DFT results

orthorhombic NiPdCo₂Fe₄ (Amm2, No. 38) by r2SCAN (remark: doubtful: it relaxed to a cell whose proportions differ from the given one's by over 8%) -> net magnetic moment 2.14 μB per atom